DFT results

Q: What does r²SCAN+rVV10 give for a free-standing (-101) film of 8 cation layers cut from monoclinic (P21/c) Hf0.5Zr0.5O2 (Hf and Zr in alternate planes, with 3 NH3 taken up on each face per 35 Å² cell) (remark: not checked against measurements)?
A: The σ$_{surf}$ along the 5.21 Å cell vector (tension-positive convention) is 1.43 N/m, the surface stress f$_⊥$ (perpendicular to the 5.21 Å cell edge, positive for tension) is 1.68 N/m and the magnitude of the surface shear stress along the 5.21 Å cell edge is 0.01 N/m.